Calculated properties

Q: What does ωB97X-D3(BJ) give for the transition state for the gas-phase protolysis reaction WF4I2 + HI → WF3I3 + HF (singlet path)?
A: The H-F distance (forming bond) is 1.34 Å and the H-F Mayer bond order (forming bond) is 0.23.

Q: What does ωB97X-D3(BJ) give for the product complex of the gas-phase protolysis SiF(NH2)3 + NH3 → Si(NH2)4 + HF (singlet)?
A: The H-F distance (bond that the reaction forms) is 0.98 Å and the H-F Mayer bond order (bond that the reaction forms) is 0.83.